First-principles data

Calculations on one H2O molecule in glassy phosphosilicate network of composition Si32P4O74 with 0.125 P atoms per Si (saddle point at the diffusion bottleneck in one simulation cell, ring of 7 Si + 2 P + 9 O, center 2.13 Å from the nearest unperturbed host atom, closest contact d(H–O) = 1.72 Å) with r2SCAN+rVV10 (remark: the glass is a bond-switching model) yield a Bader charge of the molecule of -0.01 e, a longest bond length in the molecule of 0.982 Å, a largest displacement of an atom of the glass of 0.91 Å and a strain energy of the glass of 0.45 eV. Calculations on one HF molecule in densified amorphous SiO2 (at one cell's lowest site, centred 2.82 Å from the nearest atom of the undisturbed glass, closest contact H to O 1.80 Å, at rest) with r2SCAN+rVV10 (remark: the glass is a bond-switching model) yield a Bader charge of the molecule of -0.03 e, a bond length in the molecule of 0.947 Å, a largest displacement of an atom of the glass of 0.17 Å and a strain energy of the glass of 0.06 eV. With r2SCAN+rVV10, we obtain for one Cl2 molecule in amorphous SiCN:H dielectric whose H atomic fraction is 39% (represented by Si36N22C28H54) (most stable site in a single supercell, center 1.72 Å from the nearest unperturbed host atom, shortest guest–host distance d(Cl–N) = 2.32 Å, static) (remark: the glass is a bond-switching model; for the intact gas, which may also react with the glass) a Bader charge of the molecule of -0.29 e, a bond length in the molecule of 2.140 Å, a largest displacement of an atom of the glass of 0.82 Å and a strain energy of the glass of 0.28 eV. With r2SCAN+rVV10, we obtain for one NH3 molecule in SiBCN glass (H atomic fraction 8%, model stoichiometry Si28B24N54C8H10) (most stable site in a single supercell, center 2.24 Å from the nearest unperturbed host atom, shortest guest–host distance d(N–Si) = 2.05 Å, static) (remark: the glass is a bond-switching model; for the intact gas, which may also react with the glass) a Bader charge of the molecule of 0.04 e, a longest bond length in the molecule of 1.028 Å, a largest displacement of an atom of the glass of 0.26 Å and a strain energy of the glass of 0.65 eV. With r2SCAN+rVV10, we obtain for one N2 molecule in amorphous Si2N2O (at one cell's lowest site, centred 3.21 Å from the nearest atom of the undisturbed glass, closest contact N to O 3.08 Å, at rest) (remark: a learned potential made the glass; for the intact gas, which may also react with the glass) a Bader charge of the molecule of -0.03 e, a bond length in the molecule of 1.113 Å, a largest displacement of an atom of the glass of 0.02 Å and a strain energy of the glass of 0.00 eV. With r2SCAN+rVV10, we obtain for one Cl2 molecule in hydrogen-free silicon oxycarbide glass with 9 atomic percent carbon (simulated as Si42C10O64) (most stable site in a single supercell, center 3.26 Å from the nearest unperturbed host atom, shortest guest–host distance d(Cl–O) = 3.04 Å, static) (remark: the glass is a bond-switching model; for the intact gas, which may also react with the glass) a Bader charge of the molecule of 0.00 e, a bond length in the molecule of 1.986 Å, a largest displacement of an atom of the glass of 0.05 Å and a strain energy of the glass of 0.01 eV. With r2SCAN+rVV10, we obtain for one H2 molecule in borosilicate glass with an atomic ratio B:Si = 4:15 (modeled as Si30B8O72) (saddle point at a single cell's diffusion bottleneck, in an Si7O7 ring, centered 2.06 Å from the closest atom of the guest-free glass, closest contact d(H–O) = 2.16 Å) (remark: the glass is a bond-switching model) a Bader charge of the molecule of 0.00 e, a bond length in the molecule of 0.741 Å, a largest displacement of an atom of the glass of 0.51 Å and a strain energy of the glass of 0.20 eV. With r2SCAN+rVV10, we obtain for one CO2 molecule in hydrogenated amorphous silicon carbide (SiC:H) with 42% H (modelled as Si40C44H60) (at one cell's bottleneck, in a ring of 9 Si and 9 C atoms, centred 1.19 Å from the nearest atom of the undisturbed glass, closest contact C to H 1.90 Å, at the transition state) (remark: the glass is a bond-switching model; for the intact gas, which may also react with the glass) a Bader charge of the molecule of -0.09 e, a longest bond length in the molecule of 1.172 Å, a largest displacement of an atom of the glass of 1.32 Å and a strain energy of the glass of 1.08 eV. With r2SCAN+rVV10, we obtain for one CO2 molecule in hydrogenated amorphous silicon carbonitride (SiCN:H) with 21% H (modelled as Si46N32C26H28) (at one cell's lowest site, centred 1.59 Å from the nearest atom of the undisturbed glass, closest contact O to H 1.94 Å, at rest) (remark: the glass is a bond-switching model; for the intact gas, which may also react with the glass) a Bader charge of the molecule of -0.08 e, a longest bond length in the molecule of 1.171 Å, a largest displacement of an atom of the glass of 1.04 Å and a strain energy of the glass of 0.45 eV. Calculations on one NH3 molecule in amorphous sp²-bonded BN (at one cell's lowest site, centred 2.02 Å from the nearest atom of the undisturbed glass, closest contact N to B 1.62 Å, at rest) with r2SCAN+rVV10 (remark: the glass is a bond-switching model; for the intact gas, which may also react with the glass) yield a Bader charge of the molecule of 0.02 e, a longest bond length in the molecule of 1.030 Å, a largest displacement of an atom of the glass of 0.34 Å and a strain energy of the glass of 1.07 eV. Calculations on one CO molecule in porous carbon-doped oxide (SiCOH) with a methyl-to-silicon ratio of 2:3 (Si27C18O45H54 supercell) (most stable site in a single supercell, center 3.03 Å from the nearest unperturbed host atom, shortest guest–host distance d(O–H) = 2.77 Å, static) with r2SCAN+rVV10 (remark: the glass is a bond-switching model) yield a Bader charge of the molecule of -0.01 e, a bond length in the molecule of 1.136 Å, a largest displacement of an atom of the glass of 0.11 Å and a strain energy of the glass of 0.00 eV. Calculations on one CH4 molecule in amorphous hydrogenated silicon with 10 at.% hydrogen content (simulated as H12Si108) (site of lowest insertion energy in one supercell, nearest atom of the unperturbed glass 2.25 Å from its center, tightest contact H–H 2.07 Å, thermal motion neglected) with r2SCAN+rVV10 (remark: a learned potential made the glass) yield a Bader charge of the molecule of -0.04 e, a longest bond length in the molecule of 1.094 Å, a largest displacement of an atom of the glass of 0.15 Å and a strain energy of the glass of 0.08 eV.